Crystal	Space group	Functional	Formation energy [eV/atom]
TiLuGe	P4/nmm	DFT-PBEsol	-0.7